* Ru solute at the Σ9(221)[1-10] STGB in fcc Ir, most favorable segregation site, 1 solute per 0.89 nm²: r²SCAN distance from the Ru solute to the nearest Ir atom 2.66 angstrom, net Bader charge of the Ru solute 0.41 e, ruthenium solute atomic volume from Voronoi analysis 14.1 Å³